When a C atom (in a molecule with no bond to the surface; bonded to O and 2 C; one of 2 alike) of intact adsorbed hexafluoroacetylacetone (enol) on amorphous SiO2 with 4.1 Si-CH3 groups/nm² (0.69 nm⁻² coverage) is calculated with r²SCAN ΔSCF on r²SCAN+rVV10 geometries (remark: not checked against measurements; one small patch, and a learned potential made the glass; at best metastable, as a reacted form is lower), the core-level C 1s binding-energy shift (relative to C bonded to O and 2 C in gaseous Hhfac, 1.23, 1.43 and 1.54 Å from its heavy neighbours) is -1.38 eV, the initial-state part of the C 1s shift (relative to C bonded to O and 2 C in gaseous Hhfac, 1.23, 1.43 and 1.54 Å from its heavy neighbours) is -0.46 eV and the final-state (screening) part of the C 1s shift (relative to C bonded to O and 2 C in gaseous Hhfac, 1.23, 1.43 and 1.54 Å from its heavy neighbours) is -0.92 eV.